## LaF₃(0001) slab, ligand transfer F* + HfCl4 → Cl* + HfFCl3, which hands Cl to a top La atom (originally bonded to 9 F), surface area of 1.33 nm² per cell
r²SCAN+rVV10 results
equilibrium length of the newly formed Cl-La bond in the optimized product structure: 2.92 angstrom